r2SCAN+rVV10 run on Im-3m Fe(110) on I41/amd GdVO4(100) (remark: this method failed a lab check: work of separation) finished: work of separation = 1.26 J/m²
r2SCAN+rVV10 run on tetragonal Ga₂AsP (100) [zincblende (110)] on perovskite YCrO₃ (001) finished: work of separation = 1.55 J/m², shortest distance across = 1.98 Å, interface dipole = 1.04 eV
r2SCAN+rVV10 run on R-3m Ca2AsI(0001) on F-43m AlP(111)A finished: work of separation = 0.66 J/m², shortest distance across = 2.69 Å, interface dipole = -0.24 eV
r2SCAN+rVV10 run on cubic Mo₃Ge (110) on chalcopyrite AgAlTe₂ (110) (remark: this method failed a lab check: work of separation) finished: work of separation = 2.64 J/m²
r2SCAN+rVV10 run on rhombohedral RbTmS₂ (101̄4) on cubic SnTe (111) finished: work of separation = 0.37 J/m², shortest distance across = 2.75 Å, interface dipole = -0.86 eV
r2SCAN+rVV10 run on orthorhombic LaRh (010) on cubic LaSe (100) finished: work of separation = 0.92 J/m², shortest distance across = 2.58 Å, contact potential = 0.48 eV
r2SCAN+rVV10 run on orthorhombic Sc₂Te₃ (001) on tetragonal AlGaAs₂ (100) [zincblende (110)] finished: work of separation = 1.14 J/m², shortest distance across = 2.65 Å, interface dipole = -0.25 eV
r2SCAN+rVV10 run on β-MoTe₂ (001) on thortveitite-type In₂Si₂O₇ (010) (remark: this method failed a lab check: work of separation) finished: work of separation = 0.76 J/m²
r2SCAN+rVV10 run on cubic LaAlO₃ (100) on cubic Cu₃NbS₄ (100) finished: work of separation = 1.21 J/m², shortest distance across = 2.03 Å, interface dipole = -1.88 eV
r2SCAN+rVV10 run on rhombohedral PdCoO₂ (011̄2) on monoclinic SrBi₂O₄ (100) (remark: this method failed a lab check: work of separation) finished: work of separation = 0.74 J/m²
r2SCAN+rVV10 run on hexagonal La (0001) on cubic TiIr₃ (100) finished: work of separation = 4.41 J/m², shortest distance across = 2.65 Å, contact potential = -1.78 eV
r2SCAN+rVV10 run on cubic PtAl (100) on rock-salt MgO (100) (remark: this method failed a lab check: work of separation) finished: work of separation = 0.92 J/m²
r2SCAN+rVV10 run on I-42m Cu2ZnGeSe4(001) on I-42m Ag2ZnSnS4(001) finished: work of separation = 1.03 J/m², shortest distance across = 2.28 Å, interface dipole = 0.25 eV
r2SCAN+rVV10 run on SiC (110) [F4̄3m] on chalcopyrite CuAlTe₂ (110) finished: work of separation = 1.41 J/m², shortest distance across = 1.99 Å, interface dipole = 0.38 eV
r2SCAN+rVV10 run on Cd(OH)₂ homobilayer finished: work of separation = 0.565 J/m², shear stiffness = 47.6 GPa/nm, gap between the layers' outermost nuclei = 0.441 Å
r2SCAN+rVV10 run on rhombohedral BiFeO₃ (112̄0) on tetragonal AlInP₂ (112) [zincblende (110)] finished: work of separation = 1.77 J/m², shortest distance across = 1.76 Å, interface dipole = -0.03 eV